Crystal  Space group  Case  Functional  Remark  Result  experiment
platinum silicide  -  (100) slab, around 8 Å in thickness  rev-vdW-DF2  -  electron work function 5.17 eV  -
6H-BaRuO3  P63/mmc  Sb substituting for Ru (site 2 of 2), 1 in 6  PBEsol  -  density of states within about 0.4 eV of the Fermi energy 0.596 states/eV per atom  -
palladium  R-3m, #166  (0001) slab, slab thickness = 6.8 Å  PET-OMat-S (machine-learned potential)  -  γ<sub>surf</sub> 1.21 J m⁻²  Pd (fcc, Fm-3m): mean surface energy 2.1 J/m²
Mg<sub>8</sub>Ag<sub>2</sub>In  Imm2, #44  (010) slab, slab thickness = 21.3 Å  HISS  doubtful  electron work function 3.77 eV  -
Hf<sub>2</sub>CuGe<sub>2</sub>  C2/m, #12  (100) slab, slab thickness = 8.9 Å  r2SCAN  -  electron work function 4.11 eV  -
Ca<sub>2</sub>AuGa  P4/mmm, #123  (110) slab, slab thickness = 5.0 Å  r2SCAN  -  electron work function 2.93 eV  -
Mn<sub>2</sub>InTaO<sub>6</sub>  R3, #146  Pb atom occupying an In lattice site (PbIn), substitution level 1/4  TM  -  cell spin magnetic moment 1 μ_B; maximum spin magnetic moment on a single atom 4.409 μ_B  -
Heusler MnCo<sub>2</sub>Si  Fm-3m, #225  -  PBEsol  -  density of states within about 0.4 eV of the Fermi energy 0.383 states/eV per atom; spin polarization ratio near the Fermi energy 61.60 %; maximum spin magnetic moment on a single atom 2.934 μ_B  ordered moment 3.57 μB (Heusler, for Mn)
LaNiO<sub>6</sub>At  P312, #149  -  revPBE0  -  calculated largest E<sub>g</sub> near the Fermi energy 2.015 eV; calculated electronic gap between occupied and empty levels 2.015 eV  -
Ti<sub>2</sub>Co<sub>3</sub>Ga  P-3m1, #164  (10-10) slab, slab thickness = 3.5 Å  r2SCAN  doubtful  density of states within about 0.2 eV of the Fermi energy 0.719 states/eV per atom; spin polarization ratio near the Fermi energy -16.31 %; maximum spin magnetic moment on a single atom 1.555 μ_B  -
Pb5CdSe3Te3  Pmm2  Al substituting for Pb (site 3 of 5), 1 in 10  r2SCAN  -  length of lattice vector a 4.407 Å; cell length b 6.219 Å; unit-cell parameter c 13.24 Å; mean dopant–neighbour distance over the 6 closest atoms 2.873 Å; relative variation of the volume per atom -3.331 %  -
Pt<sub>6</sub>Te<sub>7</sub>I  Cm, #8  pair in the close arrangement  r2SCAN  -  density of states within about 0.4 eV of the Fermi energy 0.340 states/eV per atom  -
Ta2Pt2Se5Te3  P3m1  neutral Se-on-Te antisite (site 2 of 3), 36-atom cell  rVV10  -  density of states within about 0.4 eV of the Fermi energy 0.466 states/eV per atom  -
AgBC4N4  P-43m  Cu-on-B substitution, 1 in 4  AM05  doubtful: it includes the strain energy of another functional's geometry  substitution energy E<sub>sub</sub> 4.12 eV  -
lead hafnate  R-3, #148  (11-20) slab, slab thickness = 8.5 Å  HSE06  -  E<sub>vac</sub> − E<sub>VBM</sub> 6.75 eV  -
SrLaIr<sub>2</sub>Ga<sub>2</sub>  P-3m1, #164  (11-20) slab, slab thickness = 8.6 Å  SevenNet-0 (machine-learned potential)  -  γ<sub>surf</sub> 0.76 J m⁻²  -